First-principles data

gas-phase dissociative electron attachment e⁻ + Hf(CH2tBu)Cl3 → HfCl3 + CH2tBu⁻ by B2GP-PLYP-D3(BJ)//ωB97X-D3(BJ) (remark: not checked against measurements) → 0 K thermochemical limit for the reaction 3.28 eV
lone Ta atom on a substrate-free pristine 1T-PtS2 single layer by RPBE on r2SCAN+rVV10 geometries (remark: the same calculation in r2SCAN+rVV10 missed its lab check; may not be converged) → −ΔE_ads at the most stable site, relative to the free atom 7.13 eV, relative energy of the permeation transition state (reference: isolated atom) -4.47 eV
polycrystalline bcc Mo interconnect line with a 1 nm nonconducting liner, trench twice as deep as wide, 295 K, diffuse walls, grain length three times the conductor's width by LAK + a Boltzmann-Landauer line model (remark: not checked against measurements; some of the line model's inputs missed their lab checks; the grain boundaries' resistance may not be converged) → normalized line resistance R/L for a 12 nm trench width 633 Ω/μm
abstraction reaction Al(CH3)3 + H → Al(CH2)(CH3)2 + H2 in the gas phase by PBE0-D3(BJ)//ωB97X-D3(BJ) (remark: the same calculation in ωB97M-V missed its lab check on activation energies) → enthalpic barrier at 298 K from infinitely separated reactants along the doublet reaction path 15.7 kJ/mol
amorphous form of Ga2O3, Ga atom (neighbours O at 1.82, 1.89 and 1.92 Å; nearest metal Ga at 3.10 Å; 1.92 Å from the defect) with the most spin in its sphere at an O vacancy (charge +1; the missing O was bonded to 3 Ga; nearest metals Ga at 1.9 Å, Ga at 2.0 Å, Ga at 2.2 Å, Ga at 3.1 Å and Ga at 3.3 Å) by r2SCAN meta-GGA (remark: not checked against measurements; a learned potential made the glass; this method's Ga and In couplings were 30 to 70% too small in two measured radicals; the isotropic part lacks core polarization; this form is never the stable one in HSE06) → ⁶⁹Ga isotropic hyperfine coupling constant 2682 MHz, principal ⁶⁹Ga hyperfine coupling constant of smallest magnitude 2611 MHz, gallium-69 principal hyperfine parameter A of intermediate magnitude 2612 MHz, principal ⁶⁹Ga hyperfine coupling constant of largest magnitude 2823 MHz
the aqueous cleavage of the Zr-N bond of Zr(OH)3-NH2 (a cluster model of the oxidised surface of a nitride of Zr) by HF2⁻, 3 further explicit waters, etchant at 1 mol/L, a path on which the metal first binds the new group by ωB97M-V/SMD//B3LYP-D4 (remark: this method missed its lab check; the metal has fewer neighbors than in many solids, so may react far more easily than its film; the metal may hold too few waters; ωB97M-V's barriers on metals are below measured ones) → gas-phase electronic contribution to the activation free energy at 25 °C 22.3 kJ/mol, solvation part of ΔG_act (continuum model, T = 25 °C) 22.9 kJ/mol, ΔZPE‡ at 25 °C -1.4 kJ/mol, thermal enthalpy contribution to the Gibbs free energy of activation at 25 °C -0.6 kJ/mol, −TΔS‡ at 25 °C 1.2 kJ/mol
a-InGaZnO (In:Ga:Zn = 5:1:3), O atom (bonded to 1 Ga and 2 Zn; 2.74 Å from the defect) at interstitial H (charge -1; as H on metal; nearest metals Zn at 1.6 Å, Zn at 1.7 Å, Zn at 2.9 Å, In at 2.9 Å and Ga at 3.0 Å) by r2SCAN meta-GGA (remark: such values missed their lab check; a learned potential made the glass; usually not the lowest form at this charge; the sign means little, as η is near 1) → oxygen-17 quadrupolar coupling C_Q -4.64 MHz, quadrupolar asymmetry 0.97
OH/H-terminated Si(100)-(2×1) (one of each per dimer, all OH on the same side of the dimer row), C atom (in CH3; bonded to 3 H, and to Si of the surface) of reacted AlMe3 (split into C2H7AlO (with OH from the slab, on O) and CH3 (on Si)), 0.85 nm⁻² coverage by r2SCAN ΔSCF on r2SCAN+rVV10 geometries (remark: not checked against measurements; other products may be lower) → C 1s core-electron binding energy shift (ΔCEBE) relative to C attached to 3 H and Al in an isolated Al(CH3)3 molecule -1.10 eV, initial-state C 1s binding-energy shift vs. C bound to 3 H and Al in gas-phase trimethylaluminum 0.84 eV, final-state (screening) part of the C 1s shift (relative to C bonded to 3 H and Al in gaseous AlMe3) -1.94 eV
gas-phase reaction CH3CHCO → CH3CH + CO by rev-vdW-DF2//PBE0-D3(BJ) (remark: not checked against measurements) → enthalpy of reaction at 298 K 338.3 kJ/mol
monoclinic (P21/c) HfO2 with La on 3.12% of the cation sites, Sc on 3.12% of the cation sites and compensating vacancies on 1.56% of the O sites, stress-free, one quasi-random Hf30LaScO63 cell by DFT-LDA (remark: not checked against measurements) → relative energy (polar Pca2_1 phase = 0) -33.4 meV per formula unit
amorphous HfO2 with 6.7 OH per nm², (cyclopentadienyl)tris(dimethylamido)hafnium adsorbed on a full inhibitor layer of bis(dimethylamino)dimethylsilane (bound by SiMe2(NMe2)2 + H* → SiC4H12N* + C2H7N; 1.7 per nm²), less one molecule per cell,, 1.19 nm² cell by transition-state theory on HSE06-D3(BJ)//r2SCAN+rVV10 (remark: not checked against measurements; one patch of a glass that a learned potential made; with estimated vibrations) → Arrhenius activation energy of molecular desorption at 250 °C 1.58 eV, 150 °C rate constant for desorption as the intact molecule, as log10(k/s⁻¹) 0.2, 250 °C rate constant for desorption as the intact molecule, as log10(k/s⁻¹) 3.8, 350 °C rate constant for desorption as the intact molecule, as log10(k/s⁻¹) 6.3
zinc-blende GaAs (F-43m), vacancy of As, charge +2, spin 1/2, about C3v symmetry, nucleus: Ga with 3 As at 2.40 Å, 4.5 Å from the atom with the most spin by DD-PBE0 on HSE06 geometries (remark: this charge is never the stable one) → Voronoi spin population of the atom 0.102 electrons